Computed values

tetragonal ScAlN₂ (P-4m2), neutral Al vacancy (V_Al), 32 atoms per supercell
functional: GGA-PBE
average outward movement of the atoms coordinating the defect site: 0.444 Å
displacement d_max of the most displaced host atom: 0.450 Å